## In2GaAl2Sb5 [Imm2, No. 44]
MACE-MPA-0 (machine-learned potential) results
bulk elastic modulus: 46 GPa

## PbBrI [R3m, No. 160]
HSE06@PBE results
calculated VBM–CBM gap: 3.09 eV

## ordered ZnS0.8Te0.2 (100) [I-4m2, No. 119], 3.9 Å thick layer
PET-OMat-S (machine-learned potential) results
surface energy per unit area: 0.25 J/m²

## alpha-Sn [Fd-3m], (001) surface, 5.0 Å film, hydrogen-capped
DFT (PBE) results
E_surf with the bulk solid and H2 molecules as reference states: 0.625 J/m²

## MnFePtNi9 [Amm2, No. 38]
SevenNet-0 (machine-learned potential) results
G_Hill: 58.55 GPa
Hill Young's modulus E_H: 159.7 GPa
highest Γ-point phonon frequency of the simulation cell: 269.6 cm^-1
ΔH_mix relative to Mn2PtNi9 (Cmmm) and Fe2PtNi9 (Cmmm): 8.134 meV atom⁻¹
Poisson's ratio ν_H in the Hill approximation: 0.364
longitudinal wave velocity of the polycrystalline aggregate: 5.200 km/s

## TaInSe2 [P-6m2, No. 187]
SevenNet-l3i5 (machine-learned potential) results
mean atomic volume: 24.2 Å³ per atom

## Na3PN2O6 [Imm2]
PBE+D3(BJ) results
electron effective mass m*: 2.36 m_0

## W2MoGeSi5 (010) [Cm, No. 8], 6.8 Å thick layer
r2SCAN meta-GGA results
remark: doubtful: it includes the strain energy of another functional's geometry
surface energy per unit area: 2.26 J/m²